reactant complex for gas-phase oxidative addition of HBr to RhCl(PF3) to give RhHBrCl(PF3), triplet state
functional: ωB97X-D3(BJ)
distance between the Br and H atoms whose bond is broken in the reaction: 1.45 Å
MBO(Br–H) for the bond broken during the reaction: 0.87
r_Rh–Br (bond formed during the reaction): 2.73 Å
Rh-Br Mayer bond order (bond formed by the reaction): 0.37
r_Rh–H (bond formed during the reaction): 2.69 Å
Rh-H Mayer bond order (bond formed by the reaction): 0.00